Within PBEsol on HSE06 geometries, the (Si(Hf) + Ta(Hf)) complex in monoclinic hafnia [P2_1/c] (charge 0, spin 1/2, about C1 symmetry, nucleus: Ta with 7 O at 1.97 to 2.24 Å, part of the defect, 4.0 Å from the atom with the most spin) (remark: transition-metal guests' couplings missed their lab check; the isotropic part lacks core polarization) is found to have an axial ¹⁸¹Ta hyperfine coupling b (A∥ = a + 2b) of 2.40 MHz.